{"formula": "amorphous Ga-Zn oxide (Ga:Zn = 2:1)", "case": "Ga atom (with a share of the trapped electrons; neighbours O at 1.91, 1.93 and 1.94 Å; nearest metal Ga at 2.65 Å; 1.49 Å from the defect) at an O vacancy (charge 0; the missing O was bonded to 2 Ga and 1 Zn; nearest metals Ga at 1.4 Å, Ga at 1.5 Å, Zn at 2.1 Å, Zn at 3.1 Å and Ga at 3.1 Å)", "xc": "HSE06 on r²SCAN geometries", "remark": "such values missed their lab check; a learned potential made the glass", "⁷¹Ga C_Q [MHz]": 25.2, "EFG asymmetry parameter η": 0.49}
{"formula": "a-GaZnO (Ga:Zn = 5:1)", "case": "Ga atom (bonded to 4 O; 2.87 Å from the defect) at an O vacancy holding two H (charge +2; as one H on metal and a hydroxyl; the missing O was bonded to 2 Ga and 1 Zn; nearest metals Ga at 1.8 Å, Ga at 2.1 Å, Zn at 2.5 Å, Ga at 2.9 Å and Ga at 3.1 Å)", "xc": "HSE06 on r²SCAN geometries", "remark": "such values missed their lab check; a learned potential made the glass", "⁷¹Ga C_Q [MHz]": 13.3}
{"formula": "amorphous In-Ga oxide (In:Ga = 1:5)", "case": "Ga atom (bonded to 4 O; 2.99 Å from the defect) at an O vacancy holding one H (charge +1; as H on metal; the missing O was bonded to 4 Ga; nearest metals Ga at 1.9 Å, Ga at 2.1 Å, Ga at 2.5 Å, Ga at 2.7 Å and Ga at 3.0 Å)", "xc": "HSE06 on r²SCAN geometries", "remark": "such values missed their lab check; a learned potential made the glass; the structure isn't a minimum in HSE06; includes a lasting rearrangement of the glass", "⁷¹Ga C_Q [MHz]": 20.0}
{"formula": "In-Ga-Zn oxide (amorphous, 1:4:1 metal atomic ratio)", "case": "Ga atom (bonded to 4 O; 3.19 Å from the defect) at interstitial H (charge -1; as a hydroxyl; nearest metals Ga at 2.4 Å, Ga at 2.4 Å, Ga at 2.5 Å, In at 2.6 Å and Ga at 2.8 Å)", "xc": "HSE06 on r²SCAN geometries", "remark": "such values missed their lab check; a learned potential made the glass; metals trap two of the electrons, and in HSE06 such forms are almost never as stable as charge +1; includes a lasting rearrangement of the glass", "⁷¹Ga C_Q [MHz]": 19.4}
{"formula": "Ga2O3 in the amorphous phase", "case": "Ga atom (bonded to 5 O; 2.38 Å from the defect) at interstitial H (charge +1; as a hydroxyl; nearest metals Ga at 2.4 Å, Ga at 2.4 Å, Ga at 2.8 Å, Ga at 3.0 Å and Ga at 3.3 Å)", "xc": "LAK on r²SCAN geometries", "remark": "such values missed their lab check; a learned potential made the glass", "⁷¹Ga C_Q [MHz]": -22.3}
{"formula": "a-InGaO (In:Ga = 2:1)", "case": "Ga atom (bonded to 4 O at 1.82 to 1.91 Å), defect-free, melt-quenched sample 8", "xc": "HSE06 on r²SCAN geometries", "remark": "such values missed their lab check; a learned potential made the glass", "⁷¹Ga C_Q [MHz]": 18.0}
{"formula": "a-InGaO (In:Ga = 1:2)", "case": "Ga atom (bonded to 5 O at 1.87 to 2.34 Å), defect-free, melt-quenched sample 5", "xc": "DFT (r2SCAN)", "remark": "such values missed their lab check; a learned potential made the glass", "⁷¹Ga C_Q [MHz]": -13.2, "EFG asymmetry parameter η": 0.76}
{"formula": "In-Ga-Zn oxide (amorphous, 1:2:1 metal atomic ratio)", "case": "Ga atom (bonded to 5 O; 3.82 Å from the defect) at an O vacancy holding one H (charge -1; as H on metal; the missing O was bonded to 1 In and 2 Ga; nearest metals Ga at 1.9 Å, In at 2.0 Å, Ga at 2.5 Å, Zn at 2.7 Å and In at 3.1 Å)", "xc": "DFT (r2SCAN)", "remark": "such values missed their lab check; a learned potential made the glass; metals trap two of the electrons, and in HSE06 such forms are almost never as stable as charge +1; includes a lasting rearrangement of the glass", "⁷¹Ga C_Q [MHz]": 19.4, "EFG asymmetry parameter η": 0.10}
{"formula": "In-Ga-Zn oxide (amorphous, 5:1:6 metal atomic ratio)", "case": "Ga atom (bonded to 4 O; 2.95 Å from the defect) at interstitial H (charge -1; as a hydroxyl; nearest metals Zn at 2.3 Å, Zn at 2.4 Å, Zn at 2.5 Å, In at 2.9 Å and Zn at 2.9 Å)", "xc": "DFT (r2SCAN)", "remark": "such values missed their lab check; a learned potential made the glass; it may ionize in a larger cell; metals trap two of the electrons, and in HSE06 such forms are almost never as stable as charge +1; includes a lasting rearrangement of the glass", "⁷¹Ga C_Q [MHz]": -8.6, "EFG asymmetry parameter η": 0.74}
{"formula": "amorphous Ga-Zn oxide (Ga:Zn = 1:1)", "case": "Ga atom (with a share of the trapped electrons; neighbours O at 1.87, 1.93 and 1.97 Å; nearest metal Ga at 2.58 Å; 2.96 Å from the defect) at interstitial H (charge -1; as a hydroxyl; nearest metals Zn at 2.6 Å, Ga at 2.6 Å, Zn at 2.7 Å, Zn at 2.8 Å and Ga at 2.9 Å)", "xc": "LAK on r²SCAN geometries", "remark": "such values missed their lab check; a learned potential made the glass; metals trap two of the electrons", "⁷¹Ga C_Q [MHz]": 33.3, "EFG asymmetry parameter η": 0.49}
{"formula": "a-InGaO (In:Ga = 1:1)", "case": "Ga atom (bonded to 6 O at 1.90 to 2.17 Å), defect-free, melt-quenched sample 5", "xc": "HSE06 on r²SCAN geometries", "remark": "such values missed their lab check; a learned potential made the glass", "⁷¹Ga C_Q [MHz]": 11.3}
{"formula": "a-InGaO (In:Ga = 3:1)", "case": "Ga atom (bonded to 5 O at 1.86 to 2.00 Å), defect-free, melt-quenched sample 7", "xc": "HSE06 on r²SCAN geometries", "remark": "such values missed their lab check; a learned potential made the glass", "⁷¹Ga C_Q [MHz]": 20.2}
{"formula": "non-crystalline InGaZnO4 formed by cooling at 3 kelvin per picosecond", "case": "Ga atom (bonded to 5 O at 1.86 to 2.00 Å), defect-free, melt-quenched sample 6", "xc": "HSE06 on r²SCAN geometries", "remark": "such values missed their lab check; a learned potential made the glass", "⁷¹Ga C_Q [MHz]": -7.0}
{"formula": "In-Ga-Zn oxide (amorphous, 2:3:1 metal atomic ratio)", "case": "Ga atom (bonded to 4 O; 3.79 Å from the defect) at interstitial H (charge -1; as H on metal; nearest metals Ga at 1.6 Å, In at 2.0 Å, Zn at 3.0 Å, Ga at 3.1 Å and In at 3.5 Å)", "xc": "HSE06 on r²SCAN geometries", "remark": "such values missed their lab check; a learned potential made the glass; usually not the lowest form at this charge; includes a lasting rearrangement of the glass", "⁷¹Ga C_Q [MHz]": -14.5}
{"formula": "In-Ga-Zn oxide (amorphous, 1:3:2 metal atomic ratio)", "case": "Ga atom (bonded to 4 O; 3.21 Å from the defect) at an O vacancy with one H 2.2 Å away (charge -1; as H on metal; the missing O was bonded to 3 Ga; the metals nearest to the vacant site are Ga at 1.6 Å, Ga at 1.6 Å, Ga at 2.5 Å, Ga at 3.2 Å and Ga at 3.3 Å)", "xc": "HSE06 on r²SCAN geometries", "remark": "such values missed their lab check; a learned potential made the glass; metals trap two of the electrons, and in HSE06 such forms are almost never as stable as charge +1", "⁷¹Ga C_Q [MHz]": -22.2}